Calculated properties

Formula; Space group; Case; Method; Remark; Total magnetic moment per atom [μB/atom]
CrFe2; -; (10-10) thin film, approx. thickness: 10 Å, orientation: {211} (parent cubic basis), substitution: Mn for outermost Fe; DFT-PBEsol; doubtful; 1.3
tetragonal IrCoCdSi(110) slab; P4mm, tetragonal; 4.0 Å slab; DFT-r2SCAN; -; 0.4
VO2(B); C2/m; (100) surface, 11.5 Å film; DFT-PBE; -; 0.3
hexagonal ZrFe6SiGe5; P-6m2, hexagonal; -; TPSS; -; 0.7
hexagonal close-packed nickel(10-10) slab; -; 10.6 Å slab; DFT-PBEsol; -; 0.7
MoNiSi; F-43m; -; DFT-PBE; -; 0.5
GdInO3; C2/m; -; DFT-PBE; -; 1.4
orthorhombic Fe3Co(100) slab; Pmma, orthorhombic; 7.9 Å slab; DFT (LDA); -; 2.4
tetragonal Ca2ZrRuO6; I4/m, tetragonal; -; DFT-r2SCAN; -; 0.2
hexagonal Mn3Sn(0001) slab; P63/mmc, hexagonal; 8.5 Å slab; DFT-PBEsol; -; 1.6
hcp Co; P63/mmc; (0001) surface, 5.9 Å film; DFT (LDA); -; 1.6
rhombohedral ReAg2Cl6; R-3, rhombohedral; two-dimensional crystal, 1 layer thick; DFT-r2SCAN; -; 0.3
tetragonal CaMnSi(100) slab; P4/nmm, tetragonal; 5.9 Å slab; RPBE; -; 0.7
rhombohedral NaCrSSe(11-20) slab; R3m, rhombohedral; 7.4 Å slab; DFT-PBE; -; 0.8
cubic iron monoaluminide; Pm-3m, cubic; -; PW91; -; 0.3
orthorhombic Fe3CoPdNi(010) slab; Amm2, orthorhombic; 3.6 Å slab; r²SCAN+rVV10; -; 2.0